DFT results

DFT (PBEsol) gives beta-Sn3N4 (P63/m) (-3% uniaxial strain along [0001]) an energy relative to the unstrained cell of 10.89 meV/atom and a uniaxial stress, positive in tension of -7.010 GPa.